the gas-phase reaction In(NEtMe)3 + H2S → In(NEtMe)2(SH) + HNEtMe was studied in transition-state theory on PBE0-D3(BJ)//ωB97M-V (remark: not checked against measurements; the reactants first form a complex; the barrier from the reactants' complex may be much higher), where its log10 of the rate per molecule in s⁻¹ at a co-reactant partial pressure of 100 Pa and 200 °C equals 5.9, its log10 of the rate per molecule in s⁻¹ at a co-reactant partial pressure of 100 Pa and 300 °C equals 5.2 and its log10 of the rate per molecule in s⁻¹ at a co-reactant partial pressure of 100 Pa and 400 °C equals 4.6.

Within transition-state theory on ωB97M-V//PBE0-D3(BJ), the gas-phase reaction CoCl2 + SiH4 → CoHCl + SiH3Cl (remark: not checked against measurements; oxidative addition wasn't searched) is found to have a log10 of the rate per molecule in s⁻¹ at a co-reactant partial pressure of 100 Pa and 200 °C of -4.3, a log10 of the rate per molecule in s⁻¹ at a co-reactant partial pressure of 100 Pa and 300 °C of -2.8 and a log10 of the rate per molecule in s⁻¹ at a co-reactant partial pressure of 100 Pa and 400 °C of -1.8.

Within transition-state theory on ωB97M-V//PBE0-D3(BJ), the gas-phase reaction Se(OiPr)2 + H2O → Se(OH)(OiPr) + iPrOH (remark: not checked against measurements; the barrier from the reactants' complex may be much higher) is found to have a log10 of the rate per molecule in s⁻¹ at a co-reactant partial pressure of 100 Pa and 200 °C of -11.1, a log10 of the rate per molecule in s⁻¹ at a co-reactant partial pressure of 100 Pa and 300 °C of -8.8 and a log10 of the rate per molecule in s⁻¹ at a co-reactant partial pressure of 100 Pa and 400 °C of -7.1.

the gas-phase reaction NiCl2 + H2 → NiHCl + HCl was studied in transition-state theory on r2SCAN-D4//ωB97M-V (remark: not checked against measurements; the saddle lies below the separated products; the program warned about an electronic state; oxidative addition wasn't searched), where its log10 of the rate per molecule in s⁻¹ at a co-reactant partial pressure of 100 Pa and 200 °C equals -7.5, its log10 of the rate per molecule in s⁻¹ at a co-reactant partial pressure of 100 Pa and 300 °C equals -4.7 and its log10 of the rate per molecule in s⁻¹ at a co-reactant partial pressure of 100 Pa and 400 °C equals -2.7.